First-principles data

α-cristobalite SiO₂(101) terminated by 4.9 non-geminal single silanol groups per nm², reaction O-Ti(C5Me5)(OMe)2* + O3 → O-Ti(OMe)2(C5Me5O3)* (oxidant's insertion; following O-H* + Ti(C5Me5)(OMe)3 → O-Ti(C5Me5)(OMe)2* + MeOH; the grafted Ti is bonded to one O of the surface), 1.63 nm² surface cell | transition-state theory on rev-vdW-DF2//r2SCAN+rVV10 (remark: not checked against measurements; its electronic state is in doubt; one determinant describes ozone poorly) | log10[k(300 °C)/s⁻¹], starting from the adsorbed state: 8.7 | log10[k(400 °C)/s⁻¹], starting from the adsorbed state: 9.2
germanium (100) surface in the 2×1 reconstruction with one hydrogen atom at each end of every dimer, etch step (*Ge)2GeF2 + HF(g) + HF(g) → (*Ge)GeF3 + *GeH + HF(g) (HF breaking the Ge-Ge back bond, with a second HF as the proton's relay; once the site has reacted with 1 HF), 1.28 nm² surface cell | transition-state theory on RPBE//r2SCAN+rVV10 (remark: r2SCAN+rVV10 missed its lab check on barriers; a lower path may exist) | log base 10 of the per-second reaction rate constant of the adsorbed species at 25 °C: -21.7 | log base 10 of the per-second reaction rate constant of the adsorbed species at 250 °C: -6.9